DFT results

formula	space group	system	functional	remark	electron effective mass m* [m_0]	lab value
InO$_{6}$Sc$_{3}$	R3	-	optB88-vdW	-	0.61	-
I$_{6}$LiNaO$_{16}$	P$\bar{4}$	+0.8% biaxial strain in the (100) plane	DFT-PBE	doubtful	1.22	-
ditantalum pentoxide (Ta$_{2}$O$_{5}$)	Pmmn	-1.5% uniaxial strain along [001]	DFT-PBEsol	-	0.40	-
defect chalcopyrite cadmium indium telluride	-	-	DFT-PBEsol	-	0.08	electron mass = 0.15 m_e (approximate, thermoelectric power)